Computed values

Na<sub>2</sub>PbZn<sub>2</sub>S<sub>4</sub> [C2/m, No. 12]
functional: r2SCAN
calculated band gap: 1.71 eV

stannite Cu2CdGeSe4 [I-42m], -3% biaxial strain in the (100) plane
functional: PBEsol+D3(BJ)
energy relative to the unstrained cell: 6.759 meV/atom
mean in-plane stress, positive in tension: -1.657 GPa

Cu2VAlO4 [P-3m1]
functional: PBEsol+SOC
density of states within about 0.2 eV of the Fermi level: 0.323 states/eV per atom
largest spin moment on one atom: 1.601 μB
largest orbital moment on one atom, in size: 0.035 μB

Ba<sub>2</sub>Au<sub>2</sub>Te<sub>2</sub>Se [C2/m, No. 12]
functional: HSE06
volume: 35.6 Å³/atom

Ga2SiO5 [Pnma], at 6 GPa
functional: r2SCAN
volume: 10.9 Å³/atom

Ta<sub>2</sub>Fe<sub>3</sub>Ni<sub>4</sub> [C2/m, No. 12]
functional: r2SCAN
remark: doubtful: it includes the strain energy of another functional's geometry
formation energy: -0.08 eV/atom

GeBiSbTe4, nanosheet, +2.4% biaxial strain in its plane
functional: PBEsol
remark: doubtful
ionization energy: 5.32 eV

Co<sub>6</sub>Pd<sub>5</sub>Ni [Immm, No. 71]
functional: PET-OMat-S (machine-learned potential)
remark: doubtful: it relaxed to a cell whose proportions differ from the given one's by over 8%
volume: 12.9 Å³/atom

MgMnCu<sub>2</sub>N [P4/mmm, No. 123]
functional: r2SCAN
volume: 12.5 Å³/atom

Sb<sub>4</sub>Se<sub>2</sub>S<sub>3</sub> [C2/c, No. 15]
functional: r2SCAN+D3(BJ)
mean distance from the Sb site to its 3 nearest neighbours: 2.595 Å

HgCdSeTe [P-4m2]
functional: Stillinger-Weber (force field)
shear modulus (Hill average): 19.89 GPa
Young's modulus (Hill average): 52.29 GPa
elastic constant C11: 74.92 GPa
elastic constant C12: 28.41 GPa
elastic constant C13: 36.94 GPa
elastic constant C33: 67.81 GPa

MgTaAg6 [P4/mmm], on the lattice of MgTaPd6
functional: EAM (force field)
elastic constant C44: 83.74 GPa
Poisson's ratio (Hill average): 0.397
longitudinal speed of sound in a polycrystal: 4.400 km/s
transverse speed of sound in a polycrystal: 1.819 km/s
elastic Debye temperature: 243.1 K